Within r²SCAN molecular dynamics, one impact of a neutral 5 eV Cl atom on adsorbate-free W(110) (perpendicular impact on a slab at 0 K, lateral offsets of 0.87 Å from an uppermost W and 0.84 Å from W lying 2.1 Å below the top, depth positive below the highest host atom) (remark: one trajectory, not a mean) is found to have a projectile depth in the 57.5 fs snapshot of -1.78 Å, a projectile depth in the 68.4 fs snapshot of -2.10 Å, a projectile depth in the 193.3 fs snapshot of -2.20 Å, a projectile depth in the 318.4 fs snapshot of -3.09 Å, a projectile depth in the 466.5 fs snapshot of -3.61 Å and a projectile depth in the 699.8 fs snapshot of -3.52 Å.

One impact of a neutral 5 eV H atom on GaN(0001) surface with Cl at three-quarter coverage with respect to the top Ga layer (normal incidence, aimed 0.1 Å from the highest Ga atom, on a line passing 1.78 Å from Cl 1.8 Å above the top and 1.85 Å from Cl 1.8 Å above the top, slab at 0 K, depth measured below the host's highest atom, negative above it) was studied in r²SCAN molecular dynamics (remark: one trajectory, not a mean), where its projectile depth in the 11.8 fs snapshot equals -1.05 Å, its projectile depth in the 14.4 fs snapshot equals -1.64 Å, its projectile depth in the 18.7 fs snapshot equals -2.79 Å, its projectile depth in the 20.9 fs snapshot equals -3.36 Å, its projectile depth in the 23 fs snapshot equals -3.94 Å and its projectile depth in the 27.2 fs snapshot equals -5.10 Å.

Within r²SCAN molecular dynamics, one impact of a neutral 25 eV Ar atom on adsorbate-free Al(111) (normal incidence, aimed 0.1 Å from the topmost Al atom, impact parameters 0.10 Å to top-layer Al and 1.54 Å to Al lying 2.5 Å below the top, slab temperature 0 K, depth measured from the topmost host atom (negative above it)) (remark: one trajectory, not a mean) is found to have a projectile depth in the 68.5 fs snapshot of -0.73 Å, a projectile depth in the 111.9 fs snapshot of -0.83 Å, a projectile depth in the 154.7 fs snapshot of -1.24 Å, a projectile depth in the 197.6 fs snapshot of -1.89 Å, a projectile depth in the 256 fs snapshot of -3.18 Å and a projectile depth in the 283.3 fs snapshot of -3.87 Å.

One impact of a neutral 25 eV Ar atom on α-Al2O3(0001), hydroxylated (bridging OH: 15.3 per nm²) (normal incidence, aimed 0.1 Å from the highest Al atom, on a line passing 1.63 Å from H 0.8 Å above the top and 1.67 Å from H 0.8 Å above the top, slab at 0 K, depth measured below the host's highest atom, negative above it) was studied in r²SCAN molecular dynamics (remark: one trajectory, not a mean), where its projectile depth in the 1.2 fs snapshot equals -3.32 Å, its projectile depth in the 7.1 fs snapshot equals -2.67 Å, its projectile depth in the 13 fs snapshot equals -2.03 Å, its projectile depth in the 19 fs snapshot equals -1.40 Å, its projectile depth in the 27 fs snapshot equals -0.75 Å and its projectile depth in the 30 fs snapshot equals -0.60 Å.

One impact of a neutral 50 eV Kr atom on Cl/Si(100)-(2×1) (two Cl per dimer, one on each atom) (impinging normally, impact parameters 1.91 Å (Si, 1.2 Å below the top) and 0.14 Å (Si, 2.5 Å below the top), slab 0 K, depth below the host's uppermost atom, negative if above) was studied in r²SCAN molecular dynamics (remark: the slab is thin for this impact; one trajectory, not a mean), where its projectile depth in the 796.2 fs snapshot equals -4.44 Å.

One impact of a neutral 15 eV Ar atom on Mo(110) with 0.5 ML O in threefold hollows, (2×1) (normal incidence, aimed 0.1 Å from the highest Mo atom, on a line passing 1.77 Å from O 1.1 Å above the top and 1.78 Å from O 1.1 Å above the top, slab at 0 K, depth measured below the host's highest atom, negative above it) was studied in r²SCAN molecular dynamics (remark: one trajectory, not a mean), where its projectile depth in the 1.3 fs snapshot equals -4.21 Å, its projectile depth in the 8.9 fs snapshot equals -3.56 Å, its projectile depth in the 16.6 fs snapshot equals -2.91 Å, its projectile depth in the 24.7 fs snapshot equals -2.26 Å, its projectile depth in the 36.3 fs snapshot equals -1.63 Å and its projectile depth in the 51.4 fs snapshot equals -1.91 Å.

Within r²SCAN molecular dynamics, one impact of a neutral 50 eV Ar atom on Si0.5Ge0.5(100)-(2×1), with one Cl on each dimer atom (incident at 75° from the normal, on a line that passes 1.96 Å from Cl 2.0 Å above the top and 1.78 Å from Cl 1.9 Å above the top, slab at 0 K, depths below the host's highest atom, negative above it) (remark: one trajectory, not a mean) is found to have a projectile depth in the 137.9 fs snapshot of -5.18 Å.

Within r²SCAN molecular dynamics, one impact of a neutral 5 eV O atom on reconstructed, unterminated β-Si3N4(0001) slab (impinging along the normal, 0.1 Å from the highest Si atom, its line 0.10 Å from an Si 0.6 Å down from the top and 1.66 Å from an N at the top, 0 K slab, depth counted downward from the host's highest atom, negative above it) (remark: one trajectory, not a mean) is found to have a projectile depth in the 54.3 fs snapshot of -1.05 Å, a projectile depth in the 71.3 fs snapshot of -0.81 Å, a projectile depth in the 102.8 fs snapshot of -0.56 Å, a projectile depth in the 124.3 fs snapshot of -0.63 Å, a projectile depth in the 186.3 fs snapshot of -0.72 Å and a projectile depth in the 228.4 fs snapshot of -0.78 Å.

One impact of a neutral 50 eV Ar atom on α-cristobalite SiO2(101) slab bearing 4.9 fluorine atoms per square nanometer (θ = 0°, impact point 0.1 Å from the uppermost Si atom, impact parameter 0.72 Å to an F at +1.3 Å and 0.10 Å to an Si at −0.1 Å relative to the top, Ts = 0 K, depth positive below the highest host atom, negative above) was studied in r²SCAN molecular dynamics (remark: one trajectory, not a mean), where its projectile depth in the 26.2 fs snapshot equals -1.34 Å, its projectile depth in the 37.8 fs snapshot equals -0.93 Å, its projectile depth in the 65.9 fs snapshot equals -1.18 Å, its projectile depth in the 94.2 fs snapshot equals -1.63 Å, its projectile depth in the 140.2 fs snapshot equals -2.73 Å and its projectile depth in the 168.9 fs snapshot equals -3.46 Å.